Within r²SCAN molecular dynamics, one impact of a neutral 5 eV F atom on bare monoclinic HfO₂(1̄11) slab (incident along the normal, aimed at a point 0.1 Å from the highest Hf atom, on a line that passes 1.69 Å from O at the top and 0.10 Å from Hf 0.9 Å below the top, slab at 0 K, depths below the host's highest atom, negative above it) (remark: the total energy wasn't well conserved; one trajectory, not a mean) is found to have a gain in potential energy (at 1.2 fs) of -0.18 eV, a gain in potential energy (at 9.9 fs) of -0.35 eV, a gain in potential energy (at 18.3 fs) of -0.88 eV, a gain in potential energy (at 26.2 fs) of -1.73 eV, a gain in potential energy (at 34.9 fs) of 4.04 eV and a gain in potential energy (at 38.9 fs) of 1.23 eV.
Within r²SCAN molecular dynamics, the recoil ejection of O from the surface of initially bare TiN(100), then modified (N replaced by 2 O: 5.6 per nm²) (11.93 eV primary knock-on atom O, 0.02 Å deeper than the outermost atom, 2 O–Ti bonds to the slab, directed along the normal toward vacuum, 0.71 nm² cell, 0 K, one simulation) is found to have a gain in potential energy (at 43.87 fs) of 7.46 eV, a gain in potential energy (at 53.8 fs) of 7.69 eV and a gain in potential energy (at 64.36 fs) of 7.90 eV.
One impact of a neutral 35 eV Ar atom on free sheet of graphene (incident along the normal, aimed at a point 0.1 Å from the middle of the widest gap between the top atoms, on a line that passes 1.32 Å from C at the top and 1.36 Å from C at the top, slab at 0 K, depths below the host's highest atom, negative above it) was studied in r²SCAN molecular dynamics (remark: one trajectory, not a mean), where its gain in potential energy (at 62.7 fs) equals 16.18 eV, its gain in potential energy (at 85.6 fs) equals 15.79 eV, its gain in potential energy (at 108.9 fs) equals 14.40 eV and its gain in potential energy (at 150.5 fs) equals 15.76 eV.
The recoil ejection of F from the surface of α-quartz SiO2(0001) with 9.7 F per nm² (individual trajectory of fluorine recoiling perpendicularly outward from the very top of the slab, initial kinetic energy 8.681 eV, 1 F–Si bond to the surface, 0 K, 1.44 nm² cell) was studied in r²SCAN molecular dynamics, where its gain in potential energy (at 5.97 fs) equals 1.85 eV, its gain in potential energy (at 13.07 fs) equals 4.02 eV, its gain in potential energy (at 22.09 fs) equals 5.67 eV, its gain in potential energy (at 33.62 fs) equals 6.52 eV, its gain in potential energy (at 47.55 fs) equals 6.91 eV and its gain in potential energy (at 63.38 fs) equals 7.28 eV.
The recoil ejection of Cl from the surface of pristine Cu(111) after an uptake of 6.1 Cl atoms nm⁻² (3.812 eV Cl recoil perpendicular to and away from the surface, outermost site, 3 Cl–Cu surface bonds, cell area 0.66 nm², 0 K, one run) was studied in r²SCAN molecular dynamics, where its gain in potential energy (at 13.27 fs) equals 0.70 eV, its gain in potential energy (at 24.9 fs) equals 1.48 eV, its gain in potential energy (at 41.75 fs) equals 2.25 eV, its gain in potential energy (at 63.04 fs) equals 2.79 eV and its gain in potential energy (at 84.55 fs) equals 3.02 eV.
One impact of a neutral 15 eV He atom on clean (100)-oriented tungsten surface (incident at 90° to the surface plane, undeflected path 1.19 and 1.11 Å from W atoms at the top and 1.5 Å below it, respectively, target temperature 0 K, depth increasing inward from the highest host atom) was studied in r²SCAN molecular dynamics (remark: one trajectory, not a mean), where its gain in potential energy (at 45.8 fs) equals 0.57 eV and its gain in potential energy (at 91 fs) equals 0.95 eV.
The recoil ejection of O from the surface of bare monoclinic ZrO₂(1̄11) slab (10.53 eV primary knock-on atom O, 0.45 Å deeper than the outermost atom, 3 O–Zr bonds to the slab, directed along the normal toward vacuum, 1.33 nm² cell, 0 K, one simulation) was studied in r²SCAN molecular dynamics, where its gain in potential energy (at 4.86 fs) equals 1.15 eV, its gain in potential energy (at 10.25 fs) equals 3.72 eV, its gain in potential energy (at 15.64 fs) equals 5.89 eV, its gain in potential energy (at 23.83 fs) equals 7.43 eV, its gain in potential energy (at 33.71 fs) equals 8.24 eV and its gain in potential energy (at 43.21 fs) equals 8.70 eV.
One impact of a neutral 14.3 eV Xe atom on bare Pt(111) (incident at 45° from the normal, on a line that passes 1.61 Å from Pt at the top and 0.84 Å from Pt at the top, slab at 0 K, depths below the host's highest atom, negative above it) was studied in r²SCAN molecular dynamics (remark: one trajectory, not a mean), where its gain in potential energy (at 77.3 fs) equals 3.88 eV, its gain in potential energy (at 91.3 fs) equals 2.68 eV, its gain in potential energy (at 144.9 fs) equals 2.62 eV, its gain in potential energy (at 196.9 fs) equals 2.75 eV, its gain in potential energy (at 231.3 fs) equals 2.69 eV and its gain in potential energy (at 283 fs) equals 2.23 eV.
Within r²SCAN molecular dynamics, the recoil ejection of SiF3 from the surface of (100)-oriented Si₀.₅Ge₀.₅ (2×1 reconstruction, starting termination of one H per dimer atom, subsequent HF uptake of 3.3 nm⁻²) (4.517 eV center-of-mass recoil of SiF₃ along the outward normal, with its Si atom 1.40 Å below the highest atom and 1 Si-Ge bond to the substrate, cell area 1.22 nm², T = 0 K, one trajectory) is found to have a gain in potential energy (at 16.3 fs) of 0.50 eV, a gain in potential energy (at 34.3 fs) of 1.31 eV, a gain in potential energy (at 55.3 fs) of 2.04 eV, a gain in potential energy (at 80.8 fs) of 2.66 eV, a gain in potential energy (at 115.3 fs) of 3.19 eV and a gain in potential energy (at 164.8 fs) of 3.64 eV.
Within r²SCAN molecular dynamics, one impact of a neutral 25 eV Ar atom on clean (0001)-oriented ruthenium surface (incident perpendicular to a 0 K slab, targeted 0.1 Å from the middle of the widest opening between the top atoms, undeflected path passing 1.46 Å from one top Ru atom and 1.58 Å from another, depths positive below and negative above the uppermost host atom) (remark: one trajectory, not a mean) is found to have a gain in potential energy (at 35.8 fs) of 17.17 eV, a gain in potential energy (at 66.7 fs) of 15.06 eV, a gain in potential energy (at 86.5 fs) of 12.45 eV, a gain in potential energy (at 103.6 fs) of 15.15 eV, a gain in potential energy (at 120.1 fs) of 16.80 eV and a gain in potential energy (at 136.4 fs) of 15.03 eV.
One impact of a neutral 50 eV Ar atom on adsorbate-free buckled-dimer Si(100)-p(2×2) surface (incident at 30° from the normal, on a line that passes 0.40 Å from Si 0.7 Å below the top and 1.33 Å from Si 1.4 Å below the top, slab at 0 K, depths below the host's highest atom, negative above it) was studied in r²SCAN molecular dynamics (remark: one trajectory, not a mean), where its gain in potential energy (at 0.8 fs) equals -0.01 eV, its gain in potential energy (at 5 fs) equals 0.01 eV, its gain in potential energy (at 9.2 fs) equals 0.11 eV, its gain in potential energy (at 13.4 fs) equals 0.61 eV, its gain in potential energy (at 17.6 fs) equals 2.78 eV and its gain in potential energy (at 22.2 fs) equals 16.98 eV.
Within r²SCAN molecular dynamics, one impact of a neutral 50 eV Ar atom on NH₂- and NH-terminated a-Si₃N₄ (rearranged structure) (projectile launched perpendicular to the surface, aimed to miss nitrogen 4.2 Å deep by 1.12 Å and silicon 5.2 Å deep by 0.41 Å, 0 K substrate, depths taken from the highest host atom, negative above it) (remark: one trajectory, not a mean; a learned potential made the glass) is found to have a gain in potential energy (at 0.8 fs) of -0.01 eV, a gain in potential energy (at 5 fs) of 0.06 eV, a gain in potential energy (at 9.2 fs) of 0.28 eV, a gain in potential energy (at 13.4 fs) of 0.61 eV, a gain in potential energy (at 17.6 fs) of 0.99 eV and a gain in potential energy (at 21.9 fs) of 2.30 eV.
Within r²SCAN molecular dynamics, the recoil ejection of Cl from the surface of pristine Mo(110) after an uptake of 3.6 Cl atoms nm⁻² (4.735 eV Cl recoil perpendicular to and away from the surface, outermost site, 3 Cl–Mo surface bonds, cell area 0.84 nm², 0 K, one run) is found to have a gain in potential energy (at 10.29 fs) of 0.62 eV, a gain in potential energy (at 22.45 fs) of 1.67 eV, a gain in potential energy (at 36.83 fs) of 2.56 eV, a gain in potential energy (at 51.08 fs) of 3.13 eV, a gain in potential energy (at 71.48 fs) of 3.59 eV and a gain in potential energy (at 95.55 fs) of 3.85 eV.
Within r²SCAN molecular dynamics, the recoil ejection of O from the surface of bare α-Al2O3(0001) (kick along the outward normal to the O atom, which has 3 O-Al bonds to the surface and lies 0.14 Å below the highest atom, 1.37 nm² cell at 0 K, one trajectory after a recoil of 14.14 eV) is found to have a gain in potential energy (at 39.6 fs) of 8.79 eV, a gain in potential energy (at 47.93 fs) of 9.71 eV, a gain in potential energy (at 58.55 fs) of 10.52 eV, a gain in potential energy (at 69.98 fs) of 10.71 eV and a gain in potential energy (at 81.94 fs) of 10.68 eV.